With rev-vdW-DF2, we obtain for H in place of one Ru atom 4.3 Å below the Al-terminated RuAl(100) surface (H sits at the side of the vacancy, whose formation is included) a signed vertical distance of H above the clean slab's top atoms of -5.60 Å, an off-center displacement of H of 1.29 Å, a H–Ru NN distance of 1.65 Å, a net Bader charge of H of -0.42 e and a largest host-lattice atomic displacement u_max of 0.04 Å.
With HSE06 on r²SCAN geometries, we obtain for a single Li impurity in porous organosilicate glass (SiCOH) with methyl groups numbering two-thirds of the Si atoms (average of the lowest-energy sites of the cells) (remark: not checked against measurements; the glass is a bond-switching model) a transition level ε(0/+) measured from the VBM of 6.24 eV.
Calculations on SrCu2Ge2 [I4/mmm, #139] (DFT-r2SCAN optimised crystal structure) with HSE06 + Boltzmann transport with a constant mean free path (remark: the same calculation in r2SCAN missed its lab check) yield a low-field ordinary Hall constant at 295 K for a field applied along the a direction (positive if hole-like) of 0.978 ×10⁻¹⁰ m³/C, a low-field ordinary Hall coeff. (295 K, B ∥ c, n-type negative) of -0.483 ×10⁻¹⁰ m³/C and a directional mean of the ordinary Hall coefficient for ωcτ ≪ 1 at 295 K (RH < 0 for electrons) of 0.491 ×10⁻¹⁰ m³/C.
Calculations on N on Sb's site in free-standing monolayer antimonene (buckled honeycomb) with rev-vdW-DF2 (remark: not checked against measurements) yield a formation energy for charge state q = 0, with μ_Sb from solid Sb and the other species referenced to N2 gas of 1.70 eV and a formation energy when neutral (with Sb from the monolayer itself and the rest from the elements) of 1.90 eV.
Calculations on indium(III) phosphide (InP) [F-43m, #216] (shear plane (111), shear direction [11-2], remaining stresses zero) with GGA-PBEsol (remark: the same calculation in r2SCAN missed its lab check) yield an ideal shear strength (ISS) taken as the first peak in true stress of 3.98 GPa.
With scalar-relativistic LDA, we obtain for an isolated pair of neutral Ba and Re atoms (lowest electronic state found, head-on collision, by centre-of-mass energy) (remark: not checked against measurements; lacks spin-orbit coupling, which matters here) a distance of closest approach r0 at E = 1 eV of 1.935 Å, a distance of closest approach r0 at E = 3 eV of 1.857 Å, a distance of closest approach r0 at E = 10 eV of 1.701 Å, a distance of closest approach r0 at E = 30 eV of 1.507 Å and a distance of closest approach r0 at E = 100 eV of 1.252 Å.
Calculations on gaseous CHBr3⁻ (doublet, anion of: tribromomethane) with ωB97X-D3(BJ) yield a lowest Hirshfeld spin population on a single Br atom of 0.10 and a highest bromine atomic spin population (Hirshfeld) of 0.25.
With optB88-vdW//rev-vdW-DF2, we obtain for the reaction cyclo[CCHCHCHCH]* → cyclo[CCCHCHCH]* + H* on Al/Sc-terminated Al3Sc(111) precovered with 13.8 Al per nm² (1.16 nm² cell) (remark: not checked against measurements; the surface itself rearranges; an adsorbed state may be short-lived) an energy of reaction with all species adsorbed separately of 0.17 eV.
With RPBE//rev-vdW-DF2, we obtain for the reaction C2* → 2 C* on Co/Si-terminated CoSi(100) precovered with 15.4 Si per nm² (supercell area of 1.17 nm²) (remark: the surface itself rearranges; the layer rearranges into a higher form than its reference, and a lower one may exist) an energy barrier for the surface reaction from the adsorbed initial state of 1.06 eV, an activation energy of the reverse reaction from the separately adsorbed products of 1.69 eV and a ΔEa,app (covered − clean), with gas-phase reference states of -1.54 eV.
Calculations on an O atom (bonded to 3 Ga; 3.90 Å from the defect) at an O vacancy (charge +2; the missing O was bonded to 3 Ga; nearest metals Ga at 1.7 Å, Ga at 2.1 Å, Ga at 2.2 Å, Ga at 2.4 Å and Ga at 3.2 Å) in a-In-Ga-O (cation ratio In:Ga = 1:5) with HSE06 on r²SCAN geometries (remark: such values missed their lab check; a learned potential made the glass) yield an oxygen-17 quadrupolar coupling C_Q of 5.12 MHz.
Calculations on an H atom (neighbours Zn at 1.64 Å (which has 3 O), In at 2.06 Å (4 O); nearest O at 2.71 and 2.75 Å) at an O vacancy holding one H (charge +1; as H on metal; the missing O was bonded to 1 In, 1 Ga and 2 Zn; nearest metals Zn at 1.8 Å, In at 2.2 Å, Zn at 2.3 Å, Zn at 3.0 Å and Ga at 3.1 Å) in InGaZnO4 (amorphous, quench rate = 3 K/ps) with HSE06 on r²SCAN geometries (remark: such values missed their lab check, which had only other elements; a learned potential made the glass) yield a NQCC C_Q for ²H of 0.052 MHz and an electric field gradient asymmetry parameter of 0.52.
Calculations on wurtzite Al0.75Sc0.25N with Zn on 12.5% of the cation sites and compensating vacancies on 4.17% of the N sites (stress-free, one quasi-random Al30Sc12Zn6N46 cell, uniform polarization reversal through the layered hexagonal structure) with r²SCAN+rVV10 (remark: not checked against measurements) yield a ferroelectric switching barrier of 80.4 meV per formula unit and an energy of the switched state relative to the initial state, with the dopant sites unchanged of 4.0 meV per formula unit.
Calculations on the reaction N-H* + Ta(NtBu)(NEt2)3 → N-Ta(NtBu)(NEt2)2* + HNEt2 (first ligand exchange) on β-Si3N4(0001) with 6.0 surface NH2 and 6.0 surface NH species per square nanometre (1.50 nm² supercell) with r²SCAN+rVV10 (remark: not checked against measurements; includes a rearrangement after desorption) yield a desorption energy of the volatile product of -0.43 eV.
With RPBE on rescaled r²SCAN geometries, we obtain for C hopping between interstitial positions in titanium (Ti) [P63/mmc, #194] (remark: the same calculation in r2SCAN missed its lab check on diffusivities) an Em in the (001) plane (w/o ZPE) of 1.85 eV and a ZPE-corrected (001) in-plane migration barrier (ZPE from r2SCAN) of 1.81 eV.
Calculations on the gas-phase dissociative ionization e⁻ + PCl2(NEtMe) → PCl2⁺ + NEtMe + 2 e⁻ with CCSD(T)//ωB97X-D3(BJ) (remark: not checked against measurements) yield a 0 K thermochemical threshold energy of 11.73 eV.
With transition-state theory with Eckart tunneling on PW6B95-D3(BJ)//ωB97X-D3(BJ), we obtain for the gas-phase reaction HfCl4 + SiH(NH2)3 → HfHCl3 + SiCl(NH2)3 (second reactant: a molecular model of a hydride on nitride; surface modeled: silicon nitride) (remark: not checked against measurements; in ωB97M-V at 300 °C it's limited by the products' separation, so only an upper bound; the pair has a much lower bound form, so the molecule may stay on the site instead; another of the model's groups binds in the highest saddle, which may lie too low; a lower saddle may exist; overstated, as the saddle lies below the reactants; the pair may be trapped as a complex) a decadic logarithm of the reaction rate constant in cm³ per molecule per second at 100 °C in the high-pressure limit of -20.7, a decadic logarithm of the reaction rate constant in cm³ per molecule per second at 200 °C in the high-pressure limit of -18.1, a decadic logarithm of the reaction rate constant in cm³ per molecule per second at 300 °C in the high-pressure limit of -16.5 and a decadic logarithm of the reaction rate constant in cm³ per molecule per second at 400 °C in the high-pressure limit of -15.6.